Compound, Case, Functional, Remark, Minimum possible magnitude of the transition state's imaginary frequency [cm^-1]
methylated amorphous SiO2 with 2.8 Si-CH3/nm² and 1.4 OH/nm² (model of SiOCH), "reaction O-H* + MoOF4 → O-MoF4(OH)*, surface cell area 1.45 nm²", r2SCAN+rVV10, an unconfirmed saddle; one patch of a glass that a learned potential made; the slab may have a lower form, 1296